HSE12s gives ZnSe (Fm-3m) a calculated band gap of 0.00 eV. As measured, ZnSe (sphalerite, F-43m) has a band gap of 2.58 eV (at Γ). vdW-DF-cx gives tetragonal NbMoN (#129) a density of states within about 0.4 eV of the Fermi level of 0.320 states/eV per atom.